## In2GaAlN4 [Fmm2]
LDA results
remark: doubtful: it includes the strain energy of another functional's geometry
energy relative to the I-4 order: 34.13 meV/atom